DFT results

Task: estimate the DFT-r2SCAN result for an In atom (bonded to 5 O; to 6 O without the defect; 2.36 Å from the defect) at an O vacancy (charge 0; the missing O was bonded to 2 In and 1 Ga; nearest metals In at 2.4 Å, In at 2.5 Å, Ga at 3.1 Å, Ga at 3.4 Å and In at 3.5 Å) in amorphous InGaZnO4 of low density (5.24 g/cm³) (remark: not checked against measurements; a learned potential made the glass; with the core hole its sign may differ).
Answer: ΔE$_B$(In 1s, initial state) with respect to the pristine-film In average 0.29 eV and initial-state chemical shift of the In 1s XPS binding energy from the same atom's defect-free value 0.52 eV